Simulation summary

non-crystalline ITO (In:Sn = 62:38) by r2SCAN+rVV10 (remark: a learned potential made the glass) → mass per unit volume 6.795 g/cm^3, Young's modulus 122 GPa, mean cationic coordination number ⟨CN⟩ 5.74, mean bond length 2.124 Å, formation energy relative to the pure elements -1.78 eV atom⁻¹
non-crystalline (Hf0.7Ti0.23Si0.07)O2 by r2SCAN with HSE06's shift (remark: a learned potential made the glass) → calculated band gap energy by the Tauc method 4.33 eV, optical constant n at 633 nm 2.126